crystal	space group	theory	result
BaLu2CoO5	No. 62	r2SCAN+U	me* (DOS) 6.1 m0; CB effective density of states at 300 K 3.7e+20 cm⁻³; energy of the next same-spin conduction band above the lowest conduction band 0.00 eV; hole effective mass mp* 34 m0; m*_DOS,h 16 m0; effective density of states in the valence band at 300 K 1.7e+21 cm⁻³
MgMn2V2O8	No. 38	r2SCAN+U	E(VB) − E(VB−1) in the spin channel of the valence-band maximum 0.00 eV